Computed values

* interstitial H in amorphous Ga-Zn-O with an Ga/Zn atomic ratio of 1/5, 150-atom supercell, sample 6: HSE06 (relaxed in HSE06) + transition-state theory with r2SCAN prefactors (remark: a learned potential made the glass; the activation energy is too high, to judge by measurements) lg(D / cm² s⁻¹) at 100 °C for q = +1 -20.3, lg(D / cm² s⁻¹) at 200 °C for q = +1 -16.4, lg(D / cm² s⁻¹) at 300 °C for q = +1 -13.8, lg(D / cm² s⁻¹) at 400 °C for q = +1 -12.0
* zinc-blende indium phosphide in F4̄3m, Cu_In, ground-state configuration in each charge state: r2SCAN trap level E_t − E_v (2-/-) 0.54 eV, pressure coefficient of ε(-1/-2) − E_V 5 meV/GPa, shift per unit pressure of the (-1/-2) trap depth measured from the conduction band edge, E_C − E_T 81 meV/GPa
* gaseous GaH2F, name: fluorodihydridogallium: CCSD(T)//ωB97X-D3(BJ) VIE 11.90 eV
* silicon carbide in P6₃mc, thallium substituting for silicon at a double Shockley-type stacking fault on (0001), (6,2) in Zhdanov notation,, 4H crystal, Zhdanov numbers ordered toward the Si face, Q = -1, vs. the same defect on a hexagonal bulk site on the energetically favored side of the polar fault: r2SCAN (VASP) (remark: not checked against measurements; uncertain by about 0.01 eV from the potential step across the fault) E_site (cubic stacking, 0.9 Å from the fault midplane toward the anion face) 0.210 eV, segregation energy in a cubic-stacked layer 1.6 Å from the fault centre towards the cation face 0.142 eV, E_site (cubic stacking, 3.5 Å from the fault midplane toward the anion face) 0.277 eV, segregation energy in a cubic-stacked layer 4.1 Å from the fault centre towards the cation face 0.076 eV, segregation energy in a cubic-stacked layer 14.2 Å from the fault centre towards the cation face 0.087 eV
* wurtzite ZnO in P63mc, F on O's site next to a vacancy of Zn, charge +1, spin 1, about Cs symmetry, nucleus: Zn with 4 O at 1.94 to 2.01 Å, 2.01 Å from the atom with the most spin, mean of 2 alike, the lower in isotropic coupling's size of 2 such: DD-PBE0 on HSE06 geometries (remark: the isotropic part lacks core polarization) ⁶⁷Zn isotropic hyperfine interaction A_iso -9.49 MHz, b(⁶⁷Zn) (hyperfine convention A∥ = a + 2b) 1.20 MHz
* Hf₀.₅Zr₀.₅O₂ in the tetragonal P42/nmc phase with 12.5% lanthanum and 12.5% tantalum substitution on the cation sublattice, fully relaxed, single Hf₁₂Zr₁₂La₄Ta₄O₆₄ SQS: PBEsol (remark: not checked against measurements; the tetragonal cell is distorted, and is tetragonal only on average) one third of the trace of the optical dielectric tensor 5.38
* H adsorbed on clean Al(100), coverage 12.6 nm⁻², reaction 1/2 H2(g) → H(surface), in-plane supercell area: 1.27 nm2: r2SCAN+rVV10 (remark: this method missed its lab check) mean reaction energy between zero coverage and this coverage -0.06 eV, mean differential reaction energy over the coverage step from 9.4 per nm² to this coverage -0.08 eV
* reaction SiH2SiH2* → 2 SiH2* on Si-terminated hexagonal MoSi2(10-11): RPBE//rev-vdW-DF2 (remark: the saddle has no imaginary mode on a rigid slab) forward activation barrier from the adsorbed reactant 0.24 eV
* fluorine incorporated in place of oxygen in an amorphous InGaZnO₄ network quenched at 270 kelvin per picosecond, charge -1, as a fluoride ion, with two electrons trapped near it, with F bonded to Ga at 1.92 Å, Zn at 2.08 Å: r2SCAN (remark: a learned potential made the glass; in a larger cell the conduction band may take its electrons) ω_max of the defect (harmonic, host fixed) 416 1/cm, Bader partial charge on that fluorine -0.82 e
* the Σ13 (510)[001] symmetric tilt grain boundary in bcc W: PBEsol + SOC + Landauer transport (remark: the same calculation in r2SCAN missed its lab check) RA 0.927 fΩ m², 1 − T̄ (T̄ = mean electron transmission probability) 43.0 %, conductance per area from the Landauer formula 0.4637 ×10¹⁵ S/m²
* gas-phase reaction TaI4 → TaI3 + I: r2SCAN+rVV10//PBE0-D3(BJ) (remark: not checked against measurements) ΔH_298K of reaction 305.3 kJ mol⁻¹
* amorphous In-Zn oxide (In:Zn = 1:5), O atom (bonded to 1 In and 3 Zn at 1.92 to 2.13 Å) (the higher in coupling of 2 such), defect-free, quenched sample 2: r2SCAN (remark: such values missed their lab check; a learned potential made the glass) ¹⁷O QCC (C_Q) 2.83 MHz, EFG asymmetry parameter η 0.54
* interstitial Ni solute atom in organically modified silicate glass (SiCOH) with two methyl groups to every three Si, charge +1 e, most stable site in each amorphous cell, cell-averaged: r2SCAN (remark: the glass is a bond-switching model) Ni Bader charge 0.75 e, net spin moment 1 μ_B
* a-Al₂O₃ with an OH site density of 7.2 sites/nm², tricarbonyl(cycloheptatriene)molybdenum adsorbed on a full inhibitor layer of acetylacetone (enol) (bound by Hacac + OH* → C5H7O2* + H2O; 3.6 per nm²), less one molecule per cell,, 1.11 nm² periodic slab model: transition-state theory on optB88-vdW//r2SCAN+rVV10 (remark: not checked against measurements; one patch of a glass that a learned potential made; the slab has a lower form; with estimated vibrations) Arrhenius parameter E_a of molecular desorption at 250 °C 0.78 eV, log10 of the first-order rate constant for molecular desorption in s⁻¹ at 150 °C 8.6, log10 of the first-order rate constant for molecular desorption in s⁻¹ at 250 °C 10.4, log10 of the first-order rate constant for molecular desorption in s⁻¹ at 350 °C 11.6
* freestanding (101)-oriented nonpolar Pbcn Hf₀.₅Zr₀.₅O₂ thin film with a thickness of 8 cation layers, indices based on a 4.9 × 5.7 × 5.2 Å unit cell, layered Hf/Zr ordering, bare surfaces: one-shot HSE06 on r2SCAN+rVV10 orbitals and geometries (remark: not checked against measurements; it may have no barrier to the lower form; only metastable; the k-mesh can miss a band edge) E_vac − E_VBM at the surface with the higher E_vac 7.56 eV, ionization energy (IE) on the side with the lower vacuum energy 6.64 eV, electron affinity (EA) at the higher-vacuum-level face 2.78 eV, electron affinity (EA) on the lower-vacuum-level side 1.86 eV, theoretical band-gap energy (counting any surface states) 4.78 eV
* CH₄ adsorbed on the CH₃-precovered Al-terminated RuAl(100) surface (5.6 CH₃/nm²), periodic surface cell of 1.07 square nanometres: optB88-vdW//rev-vdW-DF2 (remark: the same calculation in rev-vdW-DF2 missed its lab check on clean surfaces) adsorption energy, with more negative values meaning stronger binding -0.21 eV, change in adsorption energy relative to the clean surface (positive = weaker binding) -0.06 eV
* aqueous reaction HF + [Si(OH)3(OGa(OH)3)]⁻ → Si(OH)4 + [GaF(OH)3]⁻, in pure water, 1 M undissociated molecules, continuum solvation only: DLPNO-CCSD(T)/CBS//B3LYP-D4 plus ωB97M-V/SMD solvation (remark: checked against only a few measurements; the continuum hydrates HF too weakly; continuum solvation is poor at so high a charge) Δ_rG(25 °C) -31.0 kJ mol⁻¹
* the reaction CH2CHCHCH2O* + O* → CH2CHCCH2O* + OH* on Ru(10-15): rev-vdW-DF2 (remark: this method missed its lab check) transition-state energy relative to the separately adsorbed reactants 1.90 eV
* gas-phase dissociative electron attachment e⁻ + 2-C5F8 → CF3CCCF2CF2 + F⁻, parent molecule: octafluoro-2-pentyne: PBE0-D3(BJ)//ωB97X-D3(BJ) (remark: not checked against measurements) reaction threshold energy from thermochemistry at 0 K 1.91 eV
* bulk Co in P63/mmc, etch reaction Co(s) + 4 PF3(g) → Co(PF3)4(g): r2SCAN+rVV10 (remark: a structure isn't fully relaxed) total reaction energy per atom removed -1.90 eV
* gaseous Hf(MeCp), name: (methylcyclopentadienyl)hafnium: binary-encounter-Bethe (BEB) theory on Hartree-Fock orbitals with an ωB97M-V threshold (remark: not checked against measurements; its ionization threshold is unsure; Hartree-Fock's electronic state may differ from DFT's) total cross section for ionization by electron impact at 8 eV 1.42 Å², total cross section for ionization by electron impact at 10 eV 3.04 Å², total cross section for ionization by electron impact at 12 eV 4.81 Å², total cross section for ionization by electron impact at 15 eV 6.93 Å², total cross section for ionization by electron impact at 20 eV 10.6 Å², total cross section for ionization by electron impact at 30 eV 15.5 Å²
* N on O's site in amorphous In-Ga oxide (In:Ga = 3:1), at an O site originally bonded to Ga at 2.01 Å, In at 2.07 Å, In at 2.08 Å, In at 2.28 Å: HSE06 (remark: a learned potential made the glass; not checked against measurements, and a related check on crystals missed; a single hole may be bound too weakly; one site in one model) effective correlation energy U -0.63 eV
* bare Cu(111), (cyclopentadienyl)tris(dimethylamido)hafnium adsorbed on a full inhibitor layer of benzotriazole (bound by benzotriazole → C6H4N3* + ½ H2; 4.7 per nm²), 1.48 nm² cell: rev-vdW-DF2//r2SCAN+rVV10 (remark: not checked against measurements) adsorption energy for molecular (undissociated) adsorption, negative if favourable -0.56 eV
* surface reaction PH₃* → PH₂* + H* on the Si-terminated PtSi(011) surface (axes b < a < c): rev-vdW-DF2 (remark: this method missed its lab check) forward activation barrier from the adsorbed reactant 0.37 eV, E_TS − E(gas-phase reactant) -0.40 eV